First-principles data

| compound | symmetry | system | functional | remark | result |
|---|---|---|---|---|---|
| MoIrGeSi | Cmmm, no. 65 | - | HSE | - | ΔEf -0.2 eV per atom |
| A15 V3Ge | - | [001] axis strained uniaxially by -1.5% | GGA-PBEsol | without LO-TO splitting | highest phonon wavenumber at q = 0 (without LO–TO splitting) 296 cm⁻¹ |
| ZrSiSb2 | Amm2 | - | GGA-PBEsol | - | V/N 22 A^3/atom |
| EuAgSF | P4/nmm, no. 129 | - | BEEF-vdW | - | ΔEf -2.1 eV per atom |
| Zn4SSe2Te | P4/mmm, no. 123 | - | SevenNet-l3i5 (machine-learned potential) | without LO-TO splitting | highest phonon wavenumber at q = 0 (without LO–TO splitting) 235 cm⁻¹ |
| K3Cu3P2 | R-3m | - | r²SCAN | - | lowest optical-branch frequency at the BZ center (negative for an imaginary mode) 79.72 cm⁻¹ |
| ZrPt2Cu | I4/mmm, no. 139 | fixed TiPt2Cu cell | GGA-PBEsol | - | density of electronic states g(E) within roughly 0.2 eV on either side of the Fermi level 0.348 states/eV per atom; average band velocity magnitude at EF 6.022 10⁵ m/s; direction-averaged Drude plasma frequency 5.178 eV; ab-plane unscreened plasma frequency 4.408 eV; Drude ħω_p (c-axis component) 6.448 eV; direction-averaged ρλ 12.32 10⁻¹⁶ Ω m² |
| FePb2 | P4_2/mnm, no. 136 | - | LDA | not the ground state | density of electronic states g(E) within roughly 0.2 eV on either side of the Fermi level 1.345 states/eV per atom; near-EF spin polarization -54.39 %; largest single-site spin moment (m_max) 2.344 Bohr magnetons |